First-principles data

With r2SCAN (on a learned potential's structures, which DFT didn't relax again where its forces were small, with any size correction from that potential's own relaxations), we obtain for PrLaF6 (space group P321, trigonal) (ion: F, by: vacancy, directions: 3) a 3D F vacancy migration barrier of 0.25 eV.

With r2SCAN (on a learned potential's structures, which DFT didn't relax again where its forces were small, with any size correction from that potential's own relaxations), we obtain for ReBaF6 (space group R-3m, rhombohedral) (remark: here with no correction for the supercell's size) a 3D F vacancy migration barrier of 0.38 eV.

With r2SCAN+U (on a learned potential's structures, which DFT didn't relax again where its forces were small, with any size correction from that potential's own relaxations), we obtain for NiSiF6 (space group R-3) (ion: F, by: vacancy, directions: 3) a 3D F vacancy migration barrier of 1.46 eV.